{"compound": "bare (0001)-oriented Ru", "system": "band of the skeletal bend at CH bonded to two C and Ru (mixed with the antisymmetric Ru-C stretch of CH bonded to two C and Ru; the 3rd highest in wavenumber of 4 such; 2 modes per cell) at the reacting site after the step RuCp2 → C10H9Ru* + H* (RuCp2 dissociates at a C-H bond of a ring), 1.0 nm² cell", "method": "r2SCAN+rVV10", "remark": "not checked against measurements; the product may have lower forms", "infrared intensity per cell for polarization perpendicular to the surface [km/mol]": 0.1}
{"compound": "α-cristobalite SiO2(101) with a single-silanol density of 4.9 nm⁻²", "system": "band of the rock of CH3 bonded to C (mixed with the Hf-N stretch of N bonded to two C and Hf; symmetric N-C stretch of CH2 bonded to C and N; the 5th highest in wavenumber of 7 such; one mode per cell) at the reacting site after the step O-H* + Hf(NEt2)4 → O-Hf(NEt2)3* + HNEt2, 1.6 nm² cell", "method": "rev-vdW-DF2", "remark": "not checked against measurements; the product may have lower forms", "infrared intensity per cell for polarization perpendicular to the surface [km/mol]": 4.4}
{"compound": "Si(001)-(2×1):H surface (termination intact outside the sites involved)", "system": "band of the Si-C stretch of CH3 bonded to Si (one mode per cell) at the reacting site after the step SiH3CH3(g) → SiH3* + CH3* (at the two atoms of one dimer (bare Si and bare Si)), 2.4 nm² cell", "method": "rev-vdW-DF2", "remark": "not checked against measurements; the product may have lower forms", "infrared intensity per cell for polarization perpendicular to the surface [km/mol]": 3.4}
{"compound": "adsorbate-free anatase TiO2(101)", "system": "band of the Mo-O stretch of O bonded to Mo (one mode per cell) at the reacting site after the step MoO2Cl2 → MoO2Cl* + Cl*, 1.2 nm² cell", "method": "r2SCAN+rVV10", "remark": "not checked against measurements; the product may have lower forms", "infrared intensity per cell for polarization perpendicular to the surface [km/mol]": 53}
{"compound": "bare (111)-oriented Al", "system": "band of the Al-N stretch of N bonded to Al and two C (mixed with the symmetric N-C stretch of CH3 bonded to N; one mode per cell) at the reacting site after the step SiMe3(NMe2) → SiMe3* + NMe2*, 1.1 nm² cell", "method": "r2SCAN+rVV10", "remark": "not checked against measurements; the product may have lower forms", "infrared intensity per cell for polarization perpendicular to the surface [km/mol]": 1.5}
{"compound": "hydroxyl-covered (0001) face of alpha-Al2O3 with 15.3 bridged OH groups/nm²", "system": "band of the antisymmetric deformation of CH3 bonded to N (mixed with the antisymmetric deformation of CH3 bonded to Si; 4 modes per cell) at the reacting site before the step O-H* + O-SiMe2(NMe2)* → (O)2SiMe2* + HNMe2 (earlier: SiMe2(NMe2)2 binds at O-H and loses NMe2 as HNMe2), 1.4 nm² cell", "method": "DFT-PBEsol", "remark": "not checked against measurements", "infrared intensity per cell for polarization perpendicular to the surface [km/mol]": 15}
{"compound": "aminated monoclinic HfO2(001) with 3.8 bridging NH2 and 3.8 bridging OH per square nanometre", "system": "band of the bend of OH bonded to two Hf (the highest in wavenumber of 3 such; one mode per cell) at the reacting site after the step N-H* + MoO2Cl2 → N-MoO2Cl* + HCl, 1.1 nm² cell", "method": "rev-vdW-DF2", "remark": "not checked against measurements; the product may have lower forms", "infrared intensity per cell for polarization perpendicular to the surface [km/mol]": 0.3}
{"compound": "amorphous InGaZnO4 surface carrying 6.9 × 10¹⁴ OH/cm²", "system": "band of the bend of OH bonded to Ga and In (the higher in wavenumber of 2 such; one mode per cell) at the reacting site before the step O-H* + O-HfCl3* → (O)2HfCl2* + HCl (earlier: HfCl4 binds at O-H and loses Cl as HCl), 1.2 nm² cell", "method": "r2SCAN+rVV10", "remark": "not checked against measurements; one small patch, and a learned potential made the glass", "infrared intensity per cell for polarization perpendicular to the surface [km/mol]": 6.4}
{"compound": "bare (111)-oriented Ir", "system": "band of the wag of CH2 bonded to C and Ir (mixed with the rock of CH3 bonded to C; one mode per cell) at the reacting site after the step ZnEt2 → ZnEt* + Et*, 1.0 nm² cell", "method": "r2SCAN+rVV10", "remark": "not checked against measurements; noisy force constants; the product may have lower forms", "infrared intensity per cell for polarization perpendicular to the surface [km/mol]": 7.9}
{"compound": "β-Si3N4(0001) with 6.0 NH2 and 6.0 NH per nm²", "system": "band of the rock of NH2 bonded to Mo (one mode per cell) at the reacting site after the step N-MoF5* + NH3 → N-MoF4(NH2)* + HF (earlier: MoF6 binds at N-H and loses F as HF; one surface proton had also moved), 1.5 nm² cell", "method": "r2SCAN+rVV10", "remark": "not checked against measurements; the product may have lower forms", "infrared intensity per cell for polarization perpendicular to the surface [km/mol]": 9.9}
{"compound": "(10-10) surface of AlN with one NH2 group bonded to each outermost aluminum and one hydrogen atom to each outermost nitrogen", "system": "band of the symmetric C-H stretch of CH3 bonded to Si (3 modes per cell) at the reacting site after the step N-H* + SiMe3(NMe2) → N-SiMe3* + HNMe2, 0.9 nm² cell", "method": "r2SCAN+rVV10", "remark": "not checked against measurements; the product may have lower forms", "infrared intensity per cell for polarization perpendicular to the surface [km/mol]": 3.4}
{"compound": "bare (110)-oriented Mo", "system": "band of the C-H stretch of CH2 bonded to C and two Mo (the lower in wavenumber of 2 such; one mode per cell) at the reacting site after the step Et* → CH2=CH2* + H* (earlier: Et is adsorbed alone), 1.1 nm² cell", "method": "DFT-PBEsol", "remark": "not checked against measurements; the product may have lower forms", "infrared intensity per cell for polarization perpendicular to the surface [km/mol]": 0.2}